With harmonic transition-state theory on optB88-vdW//rev-vdW-DF2, we obtain for CHCN* dissociating to CH* + CN* on Al/Cu-terminated η2 CuAl(001) in the b < c < a axis convention (remark: the same calculation in rev-vdW-DF2 missed its lab check on barriers) a log10(k1/s⁻¹), forward step, T = 200 °C of -7.5, a log10(k1/s⁻¹), forward step, T = 300 °C of -3.8, a log10(k1/s⁻¹), forward step, T = 400 °C of -1.2 and a log10 of the site-normalized backward rate constant in s⁻¹ at unit coverages, 300 °C of 0.8.

Calculations on an In–F defect pair (In_Ga–F_i) in GaN (charge state 0, total spin 1/2, approximate point group C1) with PBEsol on HSE06 geometries (remark: this charge is never the stable one) yield a total fluorine spin population of 0.08 electrons, a total gallium spin population of 0.01 electrons, a total indium spin population of 0.00 electrons and a total nitrogen spin population of 0.91 electrons.

With r²SCAN+rVV10, we obtain for an interstitial Li atom in α-As2Se3 (remark: this charge state isn't settled) a lithium Bader net charge at a total defect charge of -1 of 0.88 e.

With ωB97M-V/SMD//B3LYP-D4, we obtain for the second transition state in the aqueous oxidation of the Si-H bond of Si(OSiH3)(SiH3)2-H (a cluster model of silicon's native oxide) by H2O2 with HCl (3 further explicit waters, etchant at 1 mol/L, its parts already together, multistep oxidation; at this point: H-O forms, Si-H breaks, O-O breaks and H transfer) a Wiberg bond order (WBO) of the silicon–hydrogen bond to the leaving group of 0.65, an IAO-derived charge of the silicon center of 0.79 e and an IAO charge on the leaving H of -0.19 e.

With r²SCAN, we obtain for Ag on the Al site in AlAs8Ga7 in F-43m (atomically ordered alloy) (remark: the spin is unsure) a no. of unpaired e⁻ (charge -1) of 1 and a no. of unpaired e⁻ (charge -2) of 0.0.

With HSE06, we obtain for C on the O site in HfO4Zr in Pc (initial O site with Hf×2, Zr×2 at ⟨d⟩ = 2.19 Å, final O site after gaining an electron with Hf×2, Zr×2 at ⟨d⟩ = 2.19 Å, spin moment 0 μB at q = +4, 1 μB at q = +3, metastable configuration for q = +3) (remark: it has rearranged away from the named sites) a mass-weighted displacement ΔQ between charge states +4 and +3 of 4.69 amu^½ Å and a maximum ionic displacement between the +4 and +3 charge states of 0.30 angstrom.

Calculations on Pd on the Zr site in m-O2Zr (charge -1, spin 1/2, about C1 symmetry, nucleus: Zr with 7 O at 2.00 to 2.32 Å, 3.94 Å from the atom with the most spin) with DD-PBE0 on HSE06 geometries (remark: hardly checked against measurements for such a metal; the isotropic part lacks core polarization) yield a ⁹¹Zr dipolar hyperfine term T (A∥ = a_iso + 2T) of -1.37 MHz.

Calculations on HF adsorbed on (112)-oriented, Si-terminated tetragonal MoSi2 after prior adsorption of 16.9 F atoms/nm² (surface cell area 1.24 nm²) with rev-vdW-DF2 (remark: the surface itself rearranges; the layer has a lower arrangement that the search missed; may include a further rebuilding of the surface) yield a F–H bond length in the adsorbate of 0.94 angstrom.